Crystal & Symmetry & Method & Largest atom-resolved magnetic moment [μ_B] & Magnetisation μ$_{0M}$ [T] & Energy of the lowest non-ferromagnetic order relative to the ferromagnetic state [meV per magnetic atom] \\
\hline
BiFeO$_{4}$ & #109 & r²SCAN+U & 3.99 & 0.00 & -104 \\